Calculated properties

Within r2SCAN, an O atom (bonded to 2 In and 2 Zn; 3.08 Å from the defect) at an O vacancy holding one H (charge -1; as H on metal; the missing O was bonded to 2 In and 1 Ga; nearest metals In at 1.9 Å, Ga at 1.9 Å, In at 2.4 Å, Zn at 2.6 Å and Zn at 3.3 Å) in amorphous mixed oxide of indium, gallium and zinc in the atomic proportions 2:1:3 (remark: such values missed their lab check; a learned potential made the glass; it may ionize in a larger cell; metals trap two of the electrons, and in HSE06 such forms are almost never as stable as charge +1) is found to have a ¹⁷O quadrupolar coupling constant C_Q of 2.77 MHz and an electric field gradient asymmetry parameter of 0.21.
the reaction AlCpCl2* → AlCpCl* + Cl* on Al/Ru-terminated RuAl(110) was studied in rev-vdW-DF2 (remark: this method missed its lab check; the top lies below the separated reactants or products), where its apparent activation energy relative to the gas-phase reactant equals -3.19 eV.
Within r2SCAN on r2SCAN+rVV10 geometries, an unsupported 6-cation-layer Hf0.5Zr0.5O2 (-111) slab cleaved from the monoclinic P21/c phase (Hf and Zr in alternate planes, with 2 H2O taken up on each face, doped with 2 La for Hf and 1 O vacancy per 44 Å² cell, dopants in the outermost cation layer at the face with the higher vacuum level before doping) (remark: not checked against measurements; includes a lasting rearrangement of the host) is found to have a solution energy (hexagonal La2O3 consumed, monoclinic HfO2 formed) of -0.160 eV per La.
The ligand transfer F* + SiHCl(CH3)2 → H* + SiFCl(CH3)2, which hands H to a top Si atom (originally bonded to 3 O and 1 F) on α-cristobalite SiO2(101) with an F coverage of 4.9 nm⁻² (1.63 nm² cell) was studied in rev-vdW-DF2//r2SCAN+rVV10 (remark: not checked against measurements), where its adsorption energy of the reactant in the initial state, negative when bound equals -0.33 eV, its reaction energy from the separated reactants to the separated products equals -0.06 eV, its energy of reaction from the isolated reactants to the adsorbed products, without desorption equals -0.42 eV and its energy change on desorption of the gaseous product equals 0.36 eV.